Computed values

Crystal, Space group, System, Method, Density of states within about 0.2 eV of the Fermi energy [states/eV per atom], Elastic strain energy [meV/atom], Uniaxial stress σ (positive in tension) [GPa]
La4Ir3Zn, Pmm2, "+4.5% uniaxial strain along [100], other dimensions held", SG4, 0.680, 15.14, 4.475